Calculated properties

rhombohedral TaNb2VSe8 (#160)
functional: r2SCAN+rVV10
quadrupole coupling size (V): 7.87 MHz
highest NQR line (V): 1.69 MHz

rhombohedral BaNiCuGa (#160)
functional: r2SCAN meta-GGA
quadrupole coupling size (Ni): 19.3 MHz
highest NQR line (Ni): 9.64 MHz
field gradient Vzz (Cu): 7.21 ×10²¹ V/m²
field gradient's asymmetry (Cu): 0.00
quadrupole coupling size (Cu): 38.3 MHz
highest NQR line (Cu): 19.2 MHz

Ti2Ni2SnSb (I-42d)
functional: r2SCAN meta-GGA
quadrupole coupling size (Ni): 3.56 MHz
highest NQR line (Ni): 2.01 MHz
field gradient Vzz (Sn): -0.70 ×10²¹ V/m²
field gradient's asymmetry (Sn): 0.00
field gradient Vzz (Sb): 0.97 ×10²¹ V/m²
field gradient's asymmetry (Sb): 0.00

tetragonal Zr2RuIr3Si4 (#115)
functional: r2SCAN meta-GGA
quadrupole coupling size (Ru): 81.4 MHz
highest NQR line (Ru): 24.4 MHz

orthorhombic HfIrGa2 (#63)
functional: r2SCAN meta-GGA
quadrupole coupling size (Ga): 15.8 MHz
highest NQR line (Ga): 7.94 MHz

monoclinic RbBaSiO3(OH) (#4)
functional: r2SCAN meta-GGA
quadrupole coupling size (Ba): 77.8 MHz
highest NQR line (Ba): 41.0 MHz
field gradient Vzz (H): 2.77 ×10²¹ V/m²
field gradient's asymmetry (H): 0.07
quadrupole coupling size (H): 0.191 MHz
highest NQR line (H): 0.147 MHz

C13H14FNO7S (P21)
functional: r2SCAN+rVV10
quadrupole coupling size (S): 3.62 MHz
highest NQR line (S): 1.86 MHz
field gradient Vzz (F): 27.5 ×10²¹ V/m²
field gradient's asymmetry (F): 0.18

tetragonal LuNiBC (#129)
functional: r2SCAN meta-GGA
quadrupole coupling size (Ni): 16.5 MHz
highest NQR line (Ni): 8.25 MHz
field gradient Vzz (B): -1.61 ×10²¹ V/m²
field gradient's asymmetry (B): 0.00
quadrupole coupling size (B): 1.58 MHz
highest NQR line (B): 0.791 MHz

rhombohedral Cu2Mn3TiS8 (#166)
functional: r2SCAN meta-GGA
quadrupole coupling size (Mn): 13.7 MHz
highest NQR line (Mn): 3.96 MHz
field gradient Vzz (Ti): 0.02 ×10²¹ V/m²

hexagonal ordered PtIn0.5Al0.5 (#194)
functional: r2SCAN meta-GGA
quadrupole coupling size (Al): 14.4 MHz
highest NQR line (Al): 4.33 MHz

tetragonal K2Sc2P2O (#139)
functional: r2SCAN meta-GGA
quadrupole coupling size (O): 0.936 MHz
highest NQR line (O): 0.281 MHz

orthorhombic Co2NiZn8 (#71)
functional: r2SCAN meta-GGA
quadrupole coupling size (Ni): 8.43 MHz
highest NQR line (Ni): 4.23 MHz

trigonal CsRbNaAs (#164)
functional: r2SCAN+rVV10
quadrupole coupling size (Rb): 4.60 MHz
highest NQR line (Rb): 2.30 MHz
field gradient Vzz (Na): 1.97 ×10²¹ V/m²
field gradient's asymmetry (Na): 0.00
quadrupole coupling size (Na): 4.94 MHz
highest NQR line (Na): 2.47 MHz

tetragonal ordered Hf0.5Zr0.5Ga (#109)
functional: r2SCAN meta-GGA
quadrupole coupling size (Zr): 7.98 MHz
highest NQR line (Zr): 2.34 MHz

triclinic C32H28N2O6S2 (#2)
functional: r2SCAN+rVV10
quadrupole coupling size (S): 29.3 MHz
highest NQR line (S): 15.5 MHz

orthorhombic V2IrGa (#71)
functional: r2SCAN meta-GGA
quadrupole coupling size (Ga): 16.5 MHz
highest NQR line (Ga): 8.49 MHz

triclinic Na2Ni2ZrS4 (#2)
functional: r2SCAN meta-GGA
quadrupole coupling size (Ni): 26.6 MHz
highest NQR line (Ni): 13.3 MHz
field gradient Vzz (Zr): 2.38 ×10²¹ V/m²
field gradient's asymmetry (Zr): 0.89
quadrupole coupling size (Zr): 10.1 MHz
highest NQR line (Zr): 2.73 MHz

SrMgAu2Zn (I-4m2)
functional: r2SCAN meta-GGA
quadrupole coupling size (Mg): 0.820 MHz
highest NQR line (Mg): 0.246 MHz

BiRe2O6 (C2/c)
functional: r2SCAN meta-GGA
quadrupole coupling size (Re): 239 MHz
highest NQR line (Re): 66.6 MHz

orthorhombic ZrIrZn (#63)
functional: r2SCAN meta-GGA
quadrupole coupling size (Zn): 28.5 MHz
highest NQR line (Zn): 8.44 MHz

tetragonal SrAgAlGe2 (#119)
functional: r2SCAN meta-GGA
quadrupole coupling size (Ge): 41.2 MHz
highest NQR line (Ge): 6.67 MHz

cubic La4Rh7As6 (#229)
functional: r2SCAN meta-GGA
quadrupole coupling size (As): 61.2 MHz
highest NQR line (As): 30.6 MHz

monoclinic BiCuF5 (#15)
functional: r2SCAN+U
quadrupole coupling size (Cu): 120 MHz
highest NQR line (Cu): 63.6 MHz

tetragonal Nb2MoPd (#123)
functional: r2SCAN meta-GGA
quadrupole coupling size (Mo): 2.38 MHz
highest NQR line (Mo): 0.715 MHz
field gradient Vzz (Pd): -5.07 ×10²¹ V/m²
field gradient's asymmetry (Pd): 0.00
quadrupole coupling size (Pd): 81.0 MHz
highest NQR line (Pd): 24.3 MHz

tetragonal TaNb2As (#82)
functional: r2SCAN meta-GGA
quadrupole coupling size (As): 48.0 MHz
highest NQR line (As): 25.2 MHz

tetragonal Pd7ZnSb2Te2 (#139)
functional: r2SCAN meta-GGA
quadrupole coupling size (Sb): 253 MHz
highest NQR line (Sb): 75.8 MHz
field gradient Vzz (Te): -14.6 ×10²¹ V/m²
field gradient's asymmetry (Te): 0.00

monoclinic Cs2BaHgBr6 (#14)
functional: r2SCAN+rVV10
quadrupole coupling size (Ba): 9.13 MHz
highest NQR line (Ba): 5.01 MHz

hexagonal Mo2Co3Si (#194)
functional: r2SCAN meta-GGA
quadrupole coupling size (Co): 39.4 MHz
highest NQR line (Co): 8.43 MHz
field gradient Vzz (Si): -2.62 ×10²¹ V/m²
field gradient's asymmetry (Si): 0.16

monoclinic NaVF6 (#12)
functional: r2SCAN meta-GGA
quadrupole coupling size (V): 0.086 MHz
highest NQR line (V): 0.018 MHz

K2PdI4 (I4/mmm)
functional: r2SCAN+rVV10
quadrupole coupling size (I): 871 MHz
highest NQR line (I): 261 MHz

tetragonal PtCuZn2 (#139)
functional: r2SCAN meta-GGA
quadrupole coupling size (Zn): 7.26 MHz
highest NQR line (Zn): 2.18 MHz

VMnAlC (P-3m1)
functional: r2SCAN meta-GGA
quadrupole coupling size (Mn): 0.908 MHz
highest NQR line (Mn): 0.272 MHz
field gradient Vzz (Al): -2.99 ×10²¹ V/m²
field gradient's asymmetry (Al): 0.00
quadrupole coupling size (Al): 10.6 MHz
highest NQR line (Al): 3.18 MHz